DFT results

Task: estimate the PBEsol result for the band of the Si-O stretch of OH bonded to Si (mixed with the motion of the slab's own bonds; one mode per cell) at the reacting site before the step O-H* + HfCl4 → O-HfCl3* + HCl on dried amorphous SiO2, with strained, exposed Si and 1.4 free OH per nm² (1.5 nm² cell) (remark: one small patch, and a learned potential made the glass).
Answer: ⟨d⟩ of the stretching bonds 1.630 angstrom